Calculated properties

the reaction Al(CH3)3* + RuCl4* → Al(CH3)3Cl* + RuCl3* on Al-terminated RuAl(100) | rev-vdW-DF2 (remark: close to its periodic image, so may depend on the cell's size; further bonds break past the saddle) | stretched Ru-Cl bond length in the TS geometry (bond breaking) 2.96 Å | length of the forming Al-Cl bond in the transition state 3.54 Å | ν‡ (magnitude of the imaginary frequency, fixed slab) 118 cm^-1 | q_ads(TS), net Bader charge -3.38 e | ZPE(TS) − ZPE(reactant state) 0.01 eV
clean TiN(100), HfCl4 adsorbed on a full inhibitor layer of butanethiol (bound by BuSH → C4H9S* + ½ H2; 5.6 per nm²), less one molecule per cell,, A = 1.78 nm² per cell | optB88-vdW//r²SCAN+rVV10 (remark: not checked against measurements; the reference layer relaxed to a lower form) | ΔE_ads for the molecularly adsorbed state (negative = stable) -0.44 eV